Calculations on HCOO on Cp-precovered Rh(211) (1.7 Cp/nm²) (surface cell area 1.78 nm²) with rev-vdW-DF2 (remark: this method missed its lab check on clean surfaces; the search may have missed a lower arrangement of the layer) yield a ΔE_f (vs. H2O(g), CH4(g), H2(g)) of 0.64 eV. Calculations on interstitial F in amorphous In-Ga-Zn-O with an In:Ga:Zn atomic ratio of 10:1:1 (site where it relaxes to a fluoride ion in charge state -1, F coordinated to two In atoms at 2.04 and 2.08 Å, E_F at the CBM, relative to ½F2) with r²SCAN (remark: a learned potential made the glass; not checked against measurements; one site in one model) yield a formation energy in charge state -1 of -3.05 eV. With HISS, we obtain for hafnium on the silicon site near the HfO2/silicon(001) interface (8.1 Å into the Si from interface 2, the lower (001) face of Si against HfO2, at a site bonded to 4 Si, Fermi level at the VBM of Si, against hcp Hf and Si) (remark: one site in one model; a hybrid's energy for a metal is a doubtful reference; not checked against measurements) a defect formation energy in charge state 0 of 2.73 eV. With r²SCAN, we obtain for O_i near the SiO2/Si-strained Si0.75Ge0.25(001) interface (2.4 Å into the amorphous SiO2 from interface 1, bonded to 2 Si at charge 0, bonded to 2 Si at charge -2, Fermi level at the VBM of Si0.75Ge0.25, against O2 molecules) (remark: one site in one model; the defect moves or rebonds away from this site; its depth differs with its charge; not checked against measurements) a defect formation energy in charge state -1 of 0.96 eV. Calculations on SiH2N(CH3)2 on the Co/Si-terminated (110) surface of CoSi2 with r²SCAN+rVV10//rev-vdW-DF2 (remark: the same calculation in rev-vdW-DF2 missed its lab check) yield a formation energy ΔE_f with respect to gaseous CH4, NH3, SiH4 and H2 of 0.22 eV. With optB88-vdW//rev-vdW-DF2, we obtain for NH2NH adsorbed on Mo(110) precovered with 1.8 CH2CHCHCH2 per nm² (1.12 nm² cell) (remark: the same calculation in rev-vdW-DF2 missed its lab check on clean surfaces; the layer has a lower arrangement that the search missed) a formation energy w.r.t. NH3(g) + H2(g) of -0.06 eV and a weakening of adsorption relative to the clean surface (positive if weaker) of 0.34 eV. With r²SCAN+rVV10//rev-vdW-DF2, we obtain for atomic N adsorbed on Sc/Si-terminated ScSi(010) (axes c < a < b) (remark: the same calculation in rev-vdW-DF2 missed its lab check; a site beneath the surface is lower) a formation energy w.r.t. NH3(g) + H2(g) of 0.03 eV. Calculations on atomic H adsorbed on Ni-terminated δ-Ni2Si(100) (axes b < a < c) precovered with 5.7 Cl per nm² (1.05 nm² cell) with r²SCAN+rVV10//rev-vdW-DF2 (remark: the same calculation in rev-vdW-DF2 missed its lab check on clean surfaces) yield a formation energy referenced to gas-phase H2 of -0.39 eV and a weakening of adsorption relative to the clean surface (positive if weaker) of -0.05 eV. Calculations on O_i near the interfaces of the ZrO2/SiO2/Si(001) stack (1.5 Å into the amorphous SiO2 from interface 3, the second interface of SiO2 with ZrO2, bonded to 1 O + 1 Si at charge 0, bonded to 2 Si at charge -2, Fermi level at the VBM of Si, against O2 molecules) with HSE (remark: one site in one model; not converged with the cell's size; not checked against measurements) yield a defect formation energy in charge state -1 of 0.71 eV and a defect formation energy in charge state -2 of -0.58 eV. With HSE, we obtain for interstitially incorporated O close to where the Al2O3 film meets the 4H-SiC(0001) substrate (0.4 Å into the amorphous Al2O3 from interface 2, the C face, (000-1), of 4H-SiC against Al2O3, bonded to 1 C + 2 Si at charge +2, bonded to 1 Al + 1 C at charge -2, Fermi level at the VBM of 4H-SiC, against O2 molecules) (remark: one site in one model; includes a wider rearrangement of the stack; involves a charge that breaks a bond of the interface's own; not converged with the cell's size; not checked against measurements) a defect formation energy in charge state -1 of -0.49 eV and a defect formation energy in charge state -2 of 0.00 eV. Calculations on Ni(CH2CHCH2)Cp adsorbed on Al/Ni-terminated NiAl(110) precovered with 12.8 Al per nm² (surface cell area 0.94 nm²) with r²SCAN+rVV10//rev-vdW-DF2 (remark: the same calculation in rev-vdW-DF2 missed its lab check on clean surfaces) yield a formation energy from gas-phase (allyl)(cyclopentadienyl)nickel of -1.96 eV. Calculations on Si(CH3)3 adsorbed on Al/Cu-terminated θ-CuAl2(101) with RPBE//rev-vdW-DF2 (remark: the same calculation in rev-vdW-DF2 missed its lab check) yield a ΔE_f (vs. CH4(g), SiH4(g), H2(g)) of 1.23 eV. With optB88-vdW//rev-vdW-DF2, we obtain for SiF3 on ZrSi2(021) (axes c < a < b), Si termination (remark: the same calculation in rev-vdW-DF2 missed its lab check) a ΔE_f (vs. HF(g), SiH4(g), H2(g)) of -4.89 eV. Calculations on O_i near the o-Hf0.5Zr0.5O2(100)/a-SiO2 interface (1.3 Å into the amorphous SiO2 from interface 1, bonded to 1 O + 1 Si at charge 0, bonded to 1 Hf + 1 Si at charge -2, Fermi level at the VBM of orthorhombic Hf0.5Zr0.5O2, against O2 molecules) with HSE (remark: one site in one model; not checked against measurements) yield a defect formation energy in charge state 0 of 0.92 eV, a defect formation energy in charge state -1 of 3.75 eV and a defect formation energy in charge state -2 of 5.30 eV. Calculations on In on Al's site near the interface of amorphous Al2O3 on amorphous InGa3Zn2O8 (2.3 Å into the amorphous Al2O3 from interface 2, at a site bonded to 4 O, Fermi level at the VBM of amorphous InGa3Zn2O8, against tetragonal In and fcc Al) with r²SCAN (remark: one site in one model; not checked against measurements) yield a defect formation energy in charge state +2 of 3.53 eV, a defect formation energy in charge state +1 of 3.87 eV and a defect formation energy in charge state 0 of 4.19 eV. Calculations on Ga vacancy (V_Ga) near the heterojunction of pseudomorphic Al0.25Ga0.75N with GaN(0001) (6.1 Å into the Al0.25Ga0.75N from interface 2, the N face, (000-1), of GaN against Al0.25Ga0.75N, at a site bonded to 4 N, Fermi level at the VBM of GaN, against α-Ga) with r²SCAN (remark: one site in one model; the defect moves or rebonds away from this site; includes a wider rearrangement of the stack; not converged with the cell's size; not checked against measurements) yield a defect formation energy in charge state +4 of 8.09 eV and a defect formation energy in charge state +3 of 7.56 eV.